At the vdW-DF-C09 level, bromine replacing oxygen in LiNbO3-type magnesium metatitanate in R3c (on 1 of 24 sublattice sites) shows a net magnetic moment of the simulation cell (spin only) of 1 Bohr magnetons and a largest local magnetic moment (spin contribution) of 0.596 Bohr magnetons. At the r2SCAN level, cobalt replacing niobium (12-fold site) in Nb5Se4 in I4/m (on 1 of 15 sublattice sites) shows an energy of substitution of 1.15 eV. At the HSE06 level, a (101)-oriented surface of LuAgTe2 in P-42_1m (d_slab = 7.7 Å) shows a calculated electronic band gap of 2.14 eV. At the PBEsol level, a neutral gold interstitial in Sr2Au3Sn4Ge in P-4m2 (30-atom simulation cell) shows a greatest distance moved by any host atom of 0.502 Å. At the r²SCAN+D3(BJ)-ATM+SOC level, a neutral missing rhodium atom (11-fold site) in CaRh6Ge3Sb in P-6m2 (33-atom simulation cell) shows a density of states N(E) averaged over approximately E_F ± 0.4 eV of 0.389 states/eV per atom. At the PBEsol level, neutral interstitial hydrogen in Mg3Pd12Ag in P4/mmm (32-atom simulation cell, with respect to the elemental phases) shows an E_f of -0.49 eV. According to r2SCAN, MnGeS4 in C2/m has a magnetization M of 0.49 Bohr magnetons per atom. At the PBEsol level, Li substituting for Cu in MgPd2Cu in C2/m (1 in 8) (remark: doubtful: the cells may differ in a second way, such as a distortion that only some of them made, so their differences needn't come from the stated change) shows a length of lattice vector a of 6.037 Å, a lattice parameter b of 6.052 Å, a unit-cell parameter c of 6.835 Å and an average bond length at the dopant site (14 nearest neighbors) of 2.808 Å. At the PBEsol level, a (100)-oriented surface of Cd4MnS4Se in I-4 (d_slab = 18.3 Å) shows a calculated electronic band gap of 0.40 eV. According to LDA, ordered RbK0.5Na0.5CuAs in Pm has a hole effective mass m_h* harmonically averaged over directions of 1.520 m_0. At the r2SCAN level, MoW3Cr9 in R3m shows a formation energy of 0.29 eV/atom. According to HSE06, AuTeSe in P2/c has a density of states N(E) averaged over approximately E_F ± 0.4 eV of 0.183 states/eV per atom. According to PBEsol, the (100) surface of Nb4Au in C2/m (13.4 Å film) has an E_surf of 3.31 J/m2. At the HSE06 level, a (010)-oriented surface of ordered In0.4Al0.6P0.2As0.8 in Cm (d_slab = 4.1 Å) shows a calculated minimum direct band gap of 2.585 eV. At the r2SCAN level, CuPtSb in Cmce shows a calculated electronic band gap of 0.00 eV. According to TASK, Bi substituting for Ge in Sr2ZrGeO6 in Fm-3m (1 in 4) (remark: doubtful: the cell's symmetry or starting geometry may have kept it from a lower structure) has a net magnetic moment of the simulation cell (spin only) of 0.407 Bohr magnetons and a largest local magnetic moment (spin contribution) of 0.112 Bohr magnetons. According to vdW-DF3-opt2, Sb2H8IBr in P4mm has an atomic volume of 15.9 Å³/atom. According to r2SCAN, SnGe3Se3S in Amm2 has an atomic volume of 23.5 Å³/atom. According to r2SCAN, a (100)-oriented surface of Cs2HfCl4Br2 in C2/m (d_slab = 12.7 Å) has an electron affinity χ of 2.17 eV. At the PBEsol level, a (001)-oriented surface of TaV5W6 in Immm (d_slab = 19.6 Å) shows an E_surf of 3.25 J/m2. At the HSE06 level, CaV2O5 in P2_1/m (remark: doubtful) shows a calculated max. energy gap near E_F of 3.378 eV. At the AM05 level, a sheet of Zn2In2S5 (remark: doubtful) shows a work function of 6.75 eV. At the PBEsol level, Sc8ZnPt15 in C2 shows a density of states N(E) averaged over approximately E_F ± 0.4 eV of 0.272 states/eV per atom. At the HISS level, ZrCuSn in P63mc shows a calculated electronic band gap of 0.00 eV. According to GAM, a (010)-oriented surface of Au3InSbBi in P2_1/m (d_slab = 8.2 Å) has a work function of 3.83 eV. At the r2SCAN level, a neutral missing oxygen atom (site 3 of 4) in Na4TiO4 (sodium orthotitanate) in P-1 (36-atom simulation cell) shows a greatest distance moved by any host atom of 0.166 Å. According to PBEsol, a (11-20)-oriented surface of Hf2PdNi3Al2 in P3m1 (d_slab = 6.1 Å) has an E_surf of 2.21 J/m2. According to r2SCAN, a (110)-oriented surface of Ti2Rh in I4/mmm (d_slab = 4.3 Å) has an E_surf of 2.22 J/m2. According to r2SCAN, sulfur replacing fluorine in BaRhF6 (barium hexafluororhodate(IV)) in R-3m (on 1 of 18 sublattice sites) has a length of lattice vector a of 7.739 Å, a unit-cell parameter c of 7.255 Å, an average distance from the impurity site to its closest neighbour of 2.088 Å and an atomic volume change ΔΩ/Ω_0 of 5.392 %. At the r²SCAN+D3(BJ) level, a sheet of NpOI in P4/nmm (1-layer) (remark: doubtful) shows a work function of 3.83 eV. At the SOGGA level, a sheet of ZrTe2 (zirconium ditelluride) in P6_3mc (2-layer-thick film) shows a calculated electronic band gap of 0.00 eV. At the LDA level, the (10-10) surface of AuInBi in P63mc (7.8 Å film) shows a density of states N(E) averaged over approximately E_F ± 0.2 eV of 0.440 states/eV per atom.